DFT results

At the DFT (LDA) level, the Pd_Ru defect in Ba2RuIrGa6 [#225] (site fraction 1/4) (remark: doubtful: it includes the strain energy of another functional's geometry) shows a substitution energy of -0.29 eV.

At the DFT-HSE06 level, the O_N defect (site 2 of 3) in Nb5WC3N3 [#156] (site fraction 1/12) shows a substitution energy of -0.78 eV.

According to DFT-r2SCAN, palladium-site vanadium in TaPd2 [#71] (site fraction 1/18) has a substitution energy of 1.36 eV.

At the DFT-PBEsol level, Sc substituting for Ta (site 1 of 2) in Ta2TiSiC4 [P3m1] (1 in 8) shows a substitution energy of -0.71 eV.